Compound & Space group & System & Theory & Remark & Result \\
\hline
AuAl$_2$ & Fm$\bar{3}$m & V_Al–S complex, 4 Au and 6 Al around the sulfur atom & r²SCAN & - & Bader charge on S -0.61 e; sulfur atomic volume V from Bader partitioning 21.1 Å³ \\
2H-WS$_2$ & P6$_3$/mmc & (V$_\text{W}$–Ta$_\text{W}$) defect complex, 2H polytype, experimental lattice constants, charge state -1 & r²SCAN & - & Bader charge of one S atom 3.7 Å from the defect center (higher value of the 2 types at that distance) -0.61 e; W Bader charge averaged over 2 atoms of the type with the lower signed value among 2 types 4.2 Å from the defect center 1.33 e; 2-atom average QTAIM charge for the higher-valued of 2 kinds of W site 4.2 Å from the defect centre 1.46 e; QTAIM charge of a single W atom 4.7 Å away from the defect centre 1.46 e \\
W & Pm$\bar{3}$n & S diffusing interstitially, at the top of the highest barrier on the 3D diffusion pathway, 5 W neighboring S & r²SCAN & - & Bader charge on S -1.23 e; sulfur atomic volume V from Bader partitioning 13.2 Å³ \\
excess sulfur atom in a-Ti$_{35}$Si$_{22}$N$_{43}$ & - & in one cell, at the highest saddle of the easiest endless path, with nearby atoms Ti 2.29, Ti 2.30, Si 2.39, Ti 2.46, Si 2.59 Å away & r²SCAN & a learned potential made the glass & S Bader charge -1.19 e; rough estimate of the partial volume of sulfur 22.6 Å³; greatest distance moved by a host atom (one of the silicon atoms) 1.99 Å \\
GaN & - & (S$_\text{N}$–Mg$_\text{Ga}$) defect complex, charge 0, atom: S with 3 Ga at 2.23 to 2.24 Å and 1 Mg at 2.36 Å, part of the defect & r²SCAN & - & QTAIM atomic charge of S in the ground state -1.10 e \\
CoSi & P213 & interstitial S, most stable site, S next to 3 Co and 2 Si, host Si displaced off the lattice sites & r²SCAN & - & Bader charge on S -1.32 e; sulfur atomic volume V from Bader partitioning 13.5 Å³ \\
PtAl$_2$ & Fm$\bar{3}$m & V_Al–S complex, 4 Pt and 6 Al around the sulfur atom & r²SCAN & - & Bader charge on S -0.57 e; sulfur atomic volume V from Bader partitioning 19.0 Å³ \\
GaAs & - & (V$_\text{Ga}$–S$_\text{As}$) defect complex, charge -2, atom: S with 3 Ga at 2.37 Å, part of the defect & r²SCAN & - & QTAIM atomic charge of S in the ground state -0.83 e \\
Mo2C & Pbcn & interstitial S, another low site, S takes a site of C and pushes that atom out, S next to 6 Mo, host C displaced off the lattice sites, 0.06 Å from the nearest ideal C site & r²SCAN & - & Bader charge on S -1.21 e; sulfur atomic volume V from Bader partitioning 13.8 Å³ \\
Ru$_2$Al$_3$ & I4/mmm & S diffusing interstitially, at the highest-energy saddle point for 3D diffusion, S coordinated by 2 Al and 3 Ru & r²SCAN & - & Bader charge on S -1.34 e; sulfur atomic volume V from Bader partitioning 15.3 Å³ \\
ZnS & P6$_3$mc & hexagonal wurtzite & r²SCAN & - & Bader charge of S on the site beside 4 Zn -0.95 e; Bader charge of Zn on the site beside 4 S 0.95 e \\
2H-MoS2 & P63/mmc & Se on S's site next to Ti on Mo's site, 2H polytype, at the measured lattice, charge -2 & r²SCAN & - & mean Bader charge per atom for 3 S atoms lying 2.5 Å from the defect center -0.74 e; mean Bader charge per atom for 2 Mo atoms lying 2.6 Å from the defect center 1.17 e; S Bader charge averaged over 2 atoms of the type with the lower signed value among 2 types 3.4 Å from the defect center -0.74 e; 2-atom average QTAIM charge for the higher-valued of 2 kinds of S site 3.4 Å from the defect centre -0.66 e; mean Bader charge per atom for 2 Mo atoms lying 3.4 Å from the defect center 1.22 e; mean Bader charge per atom for 2 S atoms lying 4.1 Å from the defect center -0.65 e \\